{"formula": "α-cristobalite SiO2(101) with 4.9 F per nm², then modified (added HF: 1.2 per nm²)", "case": "recoil ejection of H2O from the surface, kick along the outward normal to the group H2O as a whole, which has no covalent bonds to the surface and whose O lies 0.46 Å below the highest atom, 1.63 nm² cell at 0 K, one trajectory after a recoil of 0.2623 eV", "xc": "r2SCAN molecular dynamics", "remark": "may be off, as the trajectory didn't conserve energy well", "max. H2O restoring force [eV/Å]": 0.09, "Δz of H2O at F_max [Å]": 0.80, "emission angle θ with respect to the surface normal as the H2O comes clear [deg]": 4, "lateral kinetic energy of H2O as it clears the surface [eV]": 0.00, "kinetic energy of H2O in its center-of-mass frame as it clears the surface [eV]": 0.01, "kinetic energy in the slab upon escape of the H2O species [eV]": 0.11}
{"formula": "MgO", "case": "B_Mg–Ti_Mg center, lowest-energy configuration for each charge state", "xc": "DD-r2SCAN", "remark": "the supercell may bias an open shell's anisotropy; not checked against measurements", "lowest principal value of the elastic dipole tensor for q = +1, EF = E_VBM (positive = expansive) [eV]": 4.3, "P2 (principal elastic dipole components ordered P1 ≤ P2 ≤ P3, positive = expansive), q = +1, EF = E_VBM [eV]": 7.3, "largest eigenvalue of the defect force-dipole tensor at charge +1, with the Fermi level at the valence band edge (positive when the defect expands the lattice) [eV]": 11.2}
{"formula": "bare Al(111)", "case": "surface Al atom (bonded to 7 Al, and to O and C of the adsorbate; 0.3 Å above the adsorbate-free surface's top heavy atom) beside reacted CO2 (split into O (on Al) and CO (on Al)), coverage 0.91 per nm²", "xc": "RPBE ΔSCF on r2SCAN+rVV10 geometries", "remark": "its lab check passed, but had no case like this; other products may be lower", "binding energy of the Al 2p3/2 photoemission line (zero at the Fermi level, calibrated using one measured line) [eV]": 73.37, "ΔEB(Al 2p3/2) relative to the substrate line [eV]": 0.73}
{"formula": "amorphous phase of In-Ga-Zn-O with 2:1:2 cation stoichiometry", "case": "O atom (bonded to 1 Ga and 2 Zn; 3.16 Å from the defect) at an O vacancy holding one H (charge +1; as H on metal; the missing O was bonded to 2 In and 1 Zn; nearest metals In at 2.0 Å, Zn at 2.1 Å, In at 2.1 Å, Zn at 2.9 Å and Ga at 3.6 Å)", "xc": "LAK on r2SCAN geometries", "remark": "such values missed their lab check; a learned potential made the glass", "¹⁷O quadrupolar coupling constant C_Q [MHz]": 3.83}